DFT results

TaPtSe4 in P-3m1, P-3m1-ordered, unlike-pair fraction 0%; LAK; electronic density of states near the Fermi level (within about 0.4 eV): 0.284 states/eV per atom
Al2W2O7 in C2/m, under 10 GPa; r2SCAN meta-GGA; electronic density of states near the Fermi level (within about 0.4 eV): 0.066 states/eV per atom
W4Ge3Si5 in Cm, under biaxial strain of +1.2% in the (010) plane; r2SCAN meta-GGA; electronic density of states near the Fermi level (within about 0.4 eV): 0.146 states/eV per atom; ΔE vs. the undeformed cell: 6.521 meV/atom; average in-plane stress (σ_xx + σ_yy)/2 (tensile > 0): 6.176 GPa
Pt7Ni5 in Pmm2; DFT (PBEsol); electronic density of states near the Fermi level (within about 0.4 eV): 1.443 states/eV per atom; spin polarisation near the Fermi level: -39.37 %; modulus of rigidity (Hill average): 92.80 GPa; Hill Young's modulus E_H: 248.3 GPa; max. atomic spin moment m_s: 0.797 μ_B; isotropic Poisson ratio (VRH): 0.338
Mg4Sc6HfZr in I4/mmm, +1% biaxial strain in the (001) plane; HISS; electronic density of states near the Fermi level (within about 0.4 eV): 0.672 states/eV per atom; ΔE vs. the undeformed cell: 0.529 meV/atom; average in-plane stress (σ_xx + σ_yy)/2 (tensile > 0): 0.373 GPa
NbCo2 in P63/mmc, -1.5% uniaxial strain along [0001], other dimensions held; DFT (PBEsol); electronic density of states near the Fermi level (within about 0.4 eV): 1.423 states/eV per atom; spin polarisation near the Fermi level: -5.95 %; max. atomic spin moment m_s: 0.613 μ_B; ΔE vs. the undeformed cell: 3.782 meV/atom; uniaxial stress (tension positive): -6.934 GPa
Sr3Ta2ZrO9 in P-3m1; r2SCAN meta-GGA; electronic density of states near the Fermi level (within about 0.4 eV): 0.208 states/eV per atom; modulus of rigidity (Hill average): 85.77 GPa; Hill Young's modulus E_H: 223.2 GPa; elastic tensor component C11: 295.1 GPa; elastic tensor component C12: 120.7 GPa; elastic tensor component C13: 145.8 GPa
La2AgSb2O in C2/m; EV93; electronic density of states near the Fermi level (within about 0.4 eV): 0.157 states/eV per atom
Ta6CuC3S6 in C2/m; HSE06 hybrid DFT; electronic density of states near the Fermi level (within about 0.4 eV): 0.186 states/eV per atom
Ca2Ag2MnNi7 in Pm; optB86b-vdW; electronic density of states near the Fermi level (within about 0.4 eV): 1.018 states/eV per atom; spin polarisation near the Fermi level: 4.00 %; max. atomic spin moment m_s: 3.409 μ_B
chromium nitride in I4/mmm; DFT (PBEsol); electronic density of states near the Fermi level (within about 0.4 eV): 0.800 states/eV per atom; max. atomic spin moment m_s: 2.069 μ_B; vs measured: CrN (NaCl type): ordered moment 2.4 μB (for Cr, low temperature, neutron diffraction)
CuPbF6 in P-31c; TASK; electronic density of states near the Fermi level (within about 0.4 eV): 0.275 states/eV per atom; spin polarisation near the Fermi level: -99.91 %; max. atomic spin moment m_s: 0.834 μ_B
In5GaAl2Sb8 in Cm, under biaxial strain of +2% in the (001) plane; DFT (PBEsol); electronic density of states near the Fermi level (within about 0.4 eV): 0.395 states/eV per atom; average in-plane stress (σ_xx + σ_yy)/2 (tensile > 0): 1.149 GPa
CaPbCu4O6 in Pmm2; vdW-DF-cx; electronic density of states near the Fermi level (within about 0.4 eV): 0.323 states/eV per atom
Ru4Fe2NiAl7 in C2/m; HSE06 hybrid DFT; electronic density of states near the Fermi level (within about 0.4 eV): 0.220 states/eV per atom; spin polarisation near the Fermi level: -32.34 %; max. atomic spin moment m_s: 2.482 μ_B
ZrMoSi in Pnma, under biaxial strain of +1.5% in the (001) plane; DFT (PBEsol); electronic density of states near the Fermi level (within about 0.4 eV): 0.479 states/eV per atom; ΔE vs. the undeformed cell: 8.161 meV/atom; average in-plane stress (σ_xx + σ_yy)/2 (tensile > 0): 5.302 GPa